DFT results

crystal	space group	case	theory	result
Ti₂V₂C₃	C2/m	(010) surface, 4.5 Å slab	GGA-PBEsol	nearest-neighbor distance averaged over all atoms 1.971 Å; vertical distance between the film's topmost and bottommost nuclei 3.054 Å; minimum nearest-neighbour distance 1.932 Å
Cs₂Sb₂Al₂O₇	P3̄m1	(101̄1) surface, 8.7 Å slab	HSE	nearest-neighbor distance averaged over all atoms 1.962 Å; vertical distance between the film's topmost and bottommost nuclei 7.682 Å; minimum nearest-neighbour distance 1.649 Å
EuZnSbF	-	(100) thin film, approximately 8 Å thick, with As on the outermost Sb sites	GGA-PBEsol	nearest-neighbor distance averaged over all atoms 2.437 Å; thickness between the outermost atoms 6.102 Å; nearest-neighbour distance from a substitution site to the rest of the slab 2.448 Å
AcOBr	P4/nmm	(100) surface, 10.7 Å slab	HSE	nearest-neighbor distance averaged over all atoms 2.714 Å; vertical distance between the film's topmost and bottommost nuclei 8.753 Å; minimum nearest-neighbour distance 2.341 Å
MgCu₅	R32	(101̄0) surface, 5.2 Å slab	r²SCAN	nearest-neighbor distance averaged over all atoms 2.448 Å; vertical distance between the film's topmost and bottommost nuclei 4.418 Å; minimum nearest-neighbour distance 2.374 Å
Mg₄AgGa₅	P4/mmm	(110) surface, 8.4 Å slab	r²SCAN	nearest-neighbor distance averaged over all atoms 2.852 Å; vertical distance between the film's topmost and bottommost nuclei 6.839 Å; minimum nearest-neighbour distance 2.793 Å
Hf2TiSiC4	P3m1	(11-20) surface, 8.5 Å film	HSE	nearest-neighbor distance averaged over all atoms 1.979 Å; vertical distance between the film's topmost and bottommost nuclei 7.176 Å; minimum nearest-neighbour distance 1.802 Å
Ca₂Rh₂Sb	C2/c	(010) surface, 11.3 Å slab	r²SCAN	nearest-neighbor distance averaged over all atoms 2.746 Å; vertical distance between the film's topmost and bottommost nuclei 9.994 Å; minimum nearest-neighbour distance 2.541 Å
MgPbS₂	R3̄m	(112̄0) surface, 5.8 Å slab	HSE	nearest-neighbor distance averaged over all atoms 2.588 Å; vertical distance between the film's topmost and bottommost nuclei 4.114 Å; minimum nearest-neighbour distance 2.436 Å
Rh2WO6	P42/mnm	(001) surface, 4.5 Å film	r²SCAN	nearest-neighbor distance averaged over all atoms 1.900 Å; vertical distance between the film's topmost and bottommost nuclei 2.857 Å; minimum nearest-neighbour distance 1.889 Å
Ti₇Rh	Immm	(100) surface, 6.1 Å slab	r²SCAN	nearest-neighbor distance averaged over all atoms 2.606 Å; vertical distance between the film's topmost and bottommost nuclei 4.488 Å; minimum nearest-neighbour distance 2.443 Å
Ti2VSi2Ge	Cmmm	(100) surface, 10.6 Å film	r²SCAN	nearest-neighbor distance averaged over all atoms 2.516 Å; vertical distance between the film's topmost and bottommost nuclei 9.657 Å; minimum nearest-neighbour distance 2.401 Å